Calculated properties

## solid Al(acac)3, molecular crystal, space group P21/c, 4 formula units per primitive cell
r²SCAN+rVV10//rev-vdW-DF2 results
remark: the same calculation in rev-vdW-DF2 missed its lab check on differences between like compounds; melting and decomposition are ignored
common logarithm of the equilibrium vapor pressure in Pa at 25 °C: -5.3
common logarithm of the equilibrium vapor pressure in Pa at 75 °C: -1.7
common logarithm of the equilibrium vapor pressure in Pa at 125 °C: 1.0
common logarithm of the equilibrium vapor pressure in Pa at 175 °C: 3.0

## diamond cubic Si (Fd-3m, No. 227), vacancy–selenium complex (V_Si–Se_Si), most stable geometry for each charge state
HSE06 hybrid DFT results
remark: the spin is unsure
(0/-) defect level above the top of the valence band: 1.03 eV
pressure derivative of the (0/-1) level position above the valence-band maximum: -31 meV/GPa
pressure derivative of the (0/-1) level depth below the conduction-band minimum: 13 meV/GPa